Simulation summary

Q: What does HSE06 give for a neutral Cd vacancy (site 2 of 3) in PbCd5Se6 (space group R3) (24-atom cell)?
A: The theoretical widest band gap in the vicinity of the Fermi level is 0.964 eV and the theoretical electronic gap between occupied and empty levels is 0.964 eV.

Q: What does rVV10 give for Au2Cl3F (space group C2) (remark: doubtful: the cell and its end members may not have kept one structure)?
A: The energy relative to the composition-weighted average of AuF2 and AuCl2 in their Cmce forms is -20.75 meV atom⁻¹.

Q: What does HSE12 give for orthorhombic intermetallic Ba3Pd2Ga2 (100) (space group Immm) (slab thickness = 10.9 Å)?
A: The work function Φ is 2.48 eV.

Task: estimate the HISS result for a neutral Ag-on-Au antisite (site 1 of 4) in Au7Ag3 (space group P-1) (30-atom cell).
Answer: D(E) averaged from about 0.4 eV below to about 0.4 eV above EF 0.205 states/eV per atom

Q: What does SevenNet-l3i5 (machine-learned potential) give for Pd at the Cu position in tetragonal Zr4CuAs (zirconium copper arsenide) (space group P4/mcc) (1 out of 4)?
A: The substitutional energy is -1.02 eV.

Task: estimate the vdW-DF2 result for Nb3Mo13 (space group Pm-3m).
Answer: D(E) averaged from about 0.4 eV below to about 0.4 eV above EF 0.546 states/eV per atom

Q: What does r²SCAN give for Sn at the In position (site 2 of 2) in tetragonal intermetallic Rh4NiZnIn2 (space group P4/mmm) (x_Sn = 12.5%)?
A: The D(E) averaged from about 0.4 eV below to about 0.4 eV above EF is 0.528 states/eV per atom, the near-EF spin polarization is -53.95 %, the total magnetization of the cell is 8.521 Bohr magnetons and the maximum atom-resolved spin moment is 1.128 Bohr magnetons.

Task: estimate the PBEsol result for the (110) surface plane of cubic AgSbTe2 (silver antimony telluride) (space group Fd-3m) (slab thickness = 9.0 Å) (remark: doubtful: the k-mesh, or the interpolation on it, may be too coarse).
Answer: work function Φ 4.29 eV